{"formula": "Te2SeO7", "sg": "Pmn21", "xc": "r2SCAN, static, by perturbation theory", "powder-averaged static d [pm/V]": 2.29, "largest static d for like polarisations [pm/V]": 3.80}
{"formula": "glaserite K₃Na(SO₄)₂", "xc": "r2SCAN+rVV10", "net moment [μB per atom]": 0.00}
{"formula": "LiSn₂Se₃", "sg": "Immm, #71", "xc": "r2SCAN+rVV10", "density [g/cm³]": 5.61, "energy above competing phases [meV/atom]": 25, "cohesive energy [eV/atom]": 3.46, "states at Fermi level [per eV per atom]": 0.35}
{"formula": "HgNiF6", "sg": "R-3m", "xc": "r²SCAN", "energy of formation [eV per atom]": -1.65}
{"formula": "Ba2PdZrO6", "sg": "Fm-3m", "xc": "HSE06", "calculated band gap [eV]": 2.81}
{"formula": "Ta₃SnH₂", "sg": "P4₂/mmc, #131", "xc": "r²SCAN", "density [g/cm³]": 13.98, "energy above competing phases [meV/atom]": 56, "cohesive energy [eV/atom]": 5.42, "states at Fermi level [per eV per atom]": 0.28}
{"formula": "ReSi₂P₂", "sg": "Cc, #9", "xc": "the learned potential PET-MAD, at its own relaxed structure and not DFT's", "volume in a learned potential, at its own relaxed structure [Å³ per atom]": 16.40, "formation energy in a learned potential, at its own relaxed structures [eV per atom]": -0.226, "energy above rivals in a learned potential, at its own relaxed structures [meV per atom]": 99}
{"formula": "TlLaBrCl₃", "sg": "Pmc2₁, #26", "xc": "r2SCAN+rVV10", "energy of formation [eV per atom]": -2.18}
{"formula": "Rb₂Mo₃O₁₀", "sg": "C2/c, #15", "xc": "r²SCAN", "remark": "without LO-TO splitting", "top optical phonon [cm⁻¹]": 985}
{"formula": "IrSI", "sg": "F-43m, #216", "xc": "r²SCAN", "energy of formation [eV per atom]": -0.32}
{"formula": "La₂NBr₃", "sg": "C2/c, #15", "xc": "r²SCAN", "density [g/cm³]": 5.30, "energy above competing phases [meV/atom]": 21, "cohesive energy [eV/atom]": 4.99}
{"formula": "YTcSi", "sg": "P4/nmm, #129", "xc": "r²SCAN", "density [g/cm³]": 6.20, "cohesive energy [eV/atom]": 5.64, "states at Fermi level [per eV per atom]": 0.747}